tetragonal RuSn2 (I4/mcm) / r2SCAN meta-GGA / enthalpy of formation -0.11 eV per atom
trigonal Al2As2GaP (P3m1) / DFT (PBEsol) / second-order elastic constant C33 149.1 GPa / second-order elastic constant C44 37.74 GPa / Voigt-Reuss-Hill Poisson ratio ν_VRH 0.263 / Vickers hardness (empirical model) 6.470 GPa / polycrystalline longitudinal sound velocity 5.889 km s⁻¹ / transverse elastic wave velocity in the polycrystal 3.341 km s⁻¹
cubic BiCoZr (F-43m) / DFT (PBEsol) / atomic volume 19.3 Å3/atom
rhombohedral strontium nitride chloride (Sr2NCl) (R-3m), biaxially strained by -4.5% in the (0001) plane, cell otherwise fixed / DFT (PBE) / strain energy per atom 41.18 meV/atom / mean in-plane stress σ∥ (positive = tensile) -6.632 GPa
Cr3MnSe4 (P2/m), +3.6% uniaxial strain along [100], other dimensions held / DFT (PBEsol) / net magnetic moment μ 0.10 μ_B/atom
monoclinic tellurium (Te) (C2/m) / DFT (PBEsol) (remark: doubtful) / density of states N(E) averaged over approximately EF ± 0.2 eV 0.354 states/eV per atom
cubic CoSi8Ti3 (Pm-3m) / PET-OMat-S (machine-learned potential) / modulus of rigidity (Hill average) 36.15 GPa / Hill Young's modulus EH 97.26 GPa / second-order elastic constant C11 140.2 GPa / second-order elastic constant C12 86.78 GPa / second-order elastic constant C44 44.26 GPa
rhombohedral FeInO3 (R32) / PBEsol0 / net magnetic moment μ 0.00 μ_B/atom
hexagonal As3BaLa3S (P-6m2) / PET-OMat-S (machine-learned potential) (remark: without LO-TO splitting) / highest-frequency Γ mode without LO–TO splitting 227 1/cm
rhombohedral Ag2Ni3 (R-3m) / r2SCAN meta-GGA / net magnetic moment μ 0.40 μ_B/atom
monoclinic AlGaIn2OS5 (Cm), -3.6% strain along the [010] axis, no transverse cell relaxation / SevenNet-l3i5 (machine-learned potential) / strain energy per atom 10.07 meV/atom / uniaxial stress (tension positive) -4.649 GPa
trigonal Cu2InO4Sc (P-3m1) / DFT (PBEsol) / harmonic average of the effective mass of holes over crystal directions 2.872 mₑ